DFT results

## zinc-blende GaAs (space group F-43m), Au on Ga's site, charge +1, spin 3/2, about C3v symmetry, nucleus: As with 3 Ga at 2.46 to 2.47 Å and 1 Au at 2.53 Å, 2.53 Å from the atom with the most spin
DFT-HSE06 results
remark: the ground state is unsure; the isotropic part lacks core polarization; in a test radical the isotropic part was over 25% off the all-electron value
principal HFCC A(⁷⁵As), smallest in magnitude: 4.14 MHz
⁷⁵As A-tensor principal value (second largest in magnitude): 4.14 MHz
principal HFCC A(⁷⁵As), greatest in magnitude: 111 MHz